DFT results

DFT-r2SCAN predicts that the (100) surface of Sr2MnO3F (P4/nmm) (7.6 Å film) (remark: not the ground state) has a mean distance to the nearest neighbour of 2.137 Å, a distance between the film's outermost nuclei of 7.666 Å and a shortest distance between two atoms of 1.781 Å.

DFT-r2SCAN predicts that MgTi5(11-20) surface (P-6m2, #187) (5.8 Å film) has a mean distance to the nearest neighbour of 2.749 Å, a distance between the film's outermost nuclei of 4.963 Å and a shortest distance between two atoms of 2.676 Å.

DFT-HSE06 gives the (100) surface of CdHgS2 (Pna21) (14.3 Å film) a mean distance to the nearest neighbour of 2.499 Å, a distance between the film's outermost nuclei of 12.45 Å and a shortest distance between two atoms of 2.410 Å.

DFT-r2SCAN gives Cr3Si4(110) surface (I4/mmm, #139) (10.7 Å film) a mean distance to the nearest neighbour of 2.406 Å, a distance between the film's outermost nuclei of 8.798 Å and a shortest distance between two atoms of 2.355 Å.

DFT-r2SCAN predicts that S3Se2Zn5(010) surface (Imm2, #44) (9.7 Å film) has a mean distance to the nearest neighbour of 2.317 Å, a distance between the film's outermost nuclei of 8.022 Å and a shortest distance between two atoms of 2.258 Å.

DFT-r2SCAN predicts that Co2NiY3(110) surface (P4/mmm, #123) (4.7 Å film) has a mean distance to the nearest neighbour of 2.534 Å, a distance between the film's outermost nuclei of 2.996 Å and a shortest distance between two atoms of 2.513 Å.

DFT-r2SCAN predicts that IrV9(010) surface (C2/m, #12) (4.2 Å film) has a mean distance to the nearest neighbour of 2.399 Å, a distance between the film's outermost nuclei of 2.017 Å and a shortest distance between two atoms of 2.337 Å.

DFT-r2SCAN gives Ag3BrI2(010) surface (Imm2, #44) (20.2 Å film) a mean distance to the nearest neighbour of 2.734 Å, a distance between the film's outermost nuclei of 18.36 Å and a shortest distance between two atoms of 2.686 Å.

r²SCAN+D3(BJ) gives a free-standing 2D crystal of 1T-Te2Ti (P-3m1, #164) (3 layers) a mean distance to the nearest neighbour of 2.764 Å, a height between the outermost atoms of 16.75 Å and a mean spacing of the layers of 6.656 Å.

DFT-r2SCAN gives AsAuSr(11-20) surface (P6_3/mmc, #194) (4.5 Å film) a mean distance to the nearest neighbour of 2.689 Å, a distance between the film's outermost nuclei of 2.414 Å and a shortest distance between two atoms of 2.516 Å.

DFT-r2SCAN gives Cu2MoTi3(110) surface (P4/mmm, #123) (8.9 Å film) a mean distance to the nearest neighbour of 2.560 Å, a distance between the film's outermost nuclei of 6.676 Å and a shortest distance between two atoms of 2.517 Å.

DFT-r2SCAN predicts that Au3BiMg2(101) surface (P4/mmm, #123) (15.8 Å film) has a mean distance to the nearest neighbour of 2.799 Å, a distance between the film's outermost nuclei of 14.62 Å and a shortest distance between two atoms of 2.687 Å.

DFT-r2SCAN predicts that the (101) surface of Y5RuAg4 (P4/mmm) (10.3 Å film) has a mean distance to the nearest neighbour of 2.962 Å, a distance between the film's outermost nuclei of 10.07 Å and a shortest distance between two atoms of 2.642 Å.

DFT-HSE06 predicts that tetragonal CsO4Tc(001) surface (13.9 Å film) has a mean distance to the nearest neighbour of 1.938 Å, a distance between the film's outermost nuclei of 12.51 Å and a shortest distance between two atoms of 1.689 Å.

DFT-PBEsol predicts that the (11-20) surface of UHg2 (P6/mmm) (10.1 Å film) has a mean distance to the nearest neighbour of 2.917 Å, a distance between the film's outermost nuclei of 7.935 Å and a shortest distance between two atoms of 2.852 Å.

DFT-r2SCAN gives Al5Ni(110) surface (P4/mmm, #123) (7.9 Å film) a mean distance to the nearest neighbour of 2.614 Å, a distance between the film's outermost nuclei of 6.147 Å and a shortest distance between two atoms of 2.365 Å.